Simulation summary

rev-vdW-DF2 run on Ag(111) (clean surface), ordered monolayer of the thiol C6HF5S (R-SH → RS* + ½ H2, R = pentafluorophenyl), 2.78 × 10¹⁴ molecules/cm², 1 per cell (remark: without the metal adatoms that real thiolates bind) finished: average number of bonds to the surface = 2 per molecule, mean bond length between adsorbate S and surface Ag = 2.53 angstrom